Calculated properties

[r2SCAN+rVV10] GeTe₂ (I-42d), (101) face, half a plane of Te termination above Te and Ge: E_surf = 0.41 J/m^2
[r2SCAN with HSE06 band edges] 3R-CuAlO₂, copper vacancy (V(Cu)), at the chemical potential limit most favorable to the defect: defect formation energy at mid-gap = 0.23 eV
[r2SCAN] Ag2VO2(PO4) (C2/m), (201) surface, ending in 2 Ag over O: theoretical band gap energy at the crystal face = 2.00 eV
[r2SCAN] Ba3Zn3(TeO6)(PO4)2 (P321), (10-10) surface, ending in O over Ba: outward relaxation of surface O atoms relative to the slab center = -0.06 Å
[r2SCAN with HSE06 band edges] Li₂HfF₆ (P-31m), fluorine vacancy (V(F)) (remark: further charges may be stable): unpaired electron count at charge +1 = 0.00, unpaired electron count at charge 0 = 1, unpaired electron count at charge -1 = 0.00
[r2SCAN] Zr₃Zn₃N (Fd-3m), isolated Fe impurity (remark: it replaces Zn; with a chemical potential of -0.44 eV for the replaced atom): solution energy relative to the elemental solute = 0.30 eV
[DD-RSH-CAM] Li₈TaNb₇O₂₄ (R3), oxygen vacancy (V(O)), Wyckoff site 9b, x = 0.02, y = 0.67, z = 0.22 (remark: further charges may be stable): emission FWHM at 300 K for hole capture in charge state +1 = 0.78 eV
[HSE06] MgZn₂F₆ (P4₂/mnm), (110) face, 3 F termination above Mg₂Zn₄F₆, from the bulk band edges: CBM depth below vacuum = 3.55 eV